monoclinic HfO2 [P21/c], Mg on Hf's site next to Sn on Hf's site, charge -1, spin 1/2, about C1 symmetry, nucleus: Hf with 7 O at 2.03 to 2.21 Å, 2.17 Å from the atom with the most spin
functional: DD-PBE0 on HSE06 geometries
remark: this charge is never the stable one; the isotropic part lacks core polarization
¹⁷⁷Hf Fermi contact hyperfine interaction: -19.2 MHz
¹⁷⁷Hf anisotropic hyperfine parameter b (A∥ = a + 2b): -0.83 MHz

ordered Hf$_{0.5}$Zr$_{0.5}$O$_{2}$ [Pc], W substituting for Hf adjacent to C substituting for O, polar orthorhombic phase, Hf and Zr in alternate (001) planes, charge +1, spin 1/2, on the O site with 2 Hf and 1 Zr at a mean 2.11 Å, about C1 symmetry, nucleus: Hf with 6 O at 2.03 to 2.23 Å and 1 C at 2.36 Å, 2.36 Å from the atom with the most spin
functional: HSE06
remark: hardly checked against measurements for such a metal; this charge is never the stable one; the isotropic part lacks core polarization
¹⁷⁷Hf Fermi contact hyperfine interaction: -10.4 MHz
¹⁷⁷Hf anisotropic hyperfine parameter b (A∥ = a + 2b): -0.48 MHz